Crystal  Symmetry  System  Theory  Remark  Result
HfPd9Sn2  P4/mmm  point defect V_Pd^{0} (site 1 of 4), periodic cell with 24 atoms  HSE06  -  N(E) within ~0.4 eV of EF 0.195 states/eV per atom
Ga2Al2N3P  R3m  (11-20) surface, 4.9 Å thick layer  HISS  -  theoretical smallest valence-to-conduction band gap at the same k-point 2.209 eV
thallium gallium disulfide (TlGaS2)  I222  -  LDA  -  ΔEf -0.41 eV/atom
Mg7TiH16  Fm-3m  point defect V_Mg^{0} (site 1 of 2), periodic cell with 24 atoms  r2SCAN  doubtful  spin polarization near the Fermi level 51.02 %
TaMo2SeS5  Cm  -  r2SCAN+D3(BJ)  -  volume per atom 18.7 A^3/atom
Pd3SeSTe4  Cm  point defect Sb_Te (site 1 of 4), 1/12 substitution  vdW-DF2  -  N(E) within ~0.4 eV of EF 0.551 states/eV per atom
Au2SnSb  R-3m  (11-20) surface, 14.2 Å film  HSE06  -  theoretical VBM–CBM gap 0.00 eV
MgAu2Bi  P4/mmm  (110) surface, 12.1 Å film  HSE06  -  work function 4.19 eV
Li3VOF5  P1  Sc substituting for V, 1 in 4  HSE06  doubtful: the cell isn't fully relaxed  substitutional energy -0.19 eV
U2Ir2In  P4/mbm  (100) surface, 3.8 Å film  PBEsol+SOC  -  N(E) within ~0.2 eV of EF 2.376 states/eV per atom; largest local spin magnetic moment μ_spin 1.478 μ_B; maximum magnitude of the site-projected orbital moment 1.450 μ_B
Ti5Mn4Fe  P4/mmm  -  BEEF-vdW  -  N(E) within ~0.4 eV of EF 0.993 states/eV per atom; spin polarization near the Fermi level -54.45 %; largest local spin magnetic moment μ_spin 1.173 μ_B
Cs2NiPo2  Immm  -  r2SCAN+rVV10  -  theoretical VBM–CBM gap 0.52 eV
HfZr5NbN7  R3m  point defect V_N^{0} (site 3 of 7), 42-atom cell, chemical potentials of the pure elements  PBEsol  -  defect formation enthalpy ΔHf 2.48 eV
germanium monoxide (GeO)  Pca2_1  point defect P_O, 1/16 substitution  rVV10  -  total magnetic moment per cell 1 μ_B; largest local spin magnetic moment μ_spin 0.238 μ_B
MoPt2Si3  Pmc2_1  point defect Pt_Si^{0} (next to 4 Mo and 2 Pt), 24-atom cell, chemical potentials of the pure elements  PBEsol  -  defect formation enthalpy ΔHf 2.66 eV
NbGeAs  P4/nmm  (100) surface, 5.3 Å thick layer  PBEsol+DMFT  -  maximum PM-phase persistent d-shell moment 0.277 μ_B; maximum equal-time d-shell moment 1.791 μ_B; quasiparticle mass enhancement factor m*/mb 1.140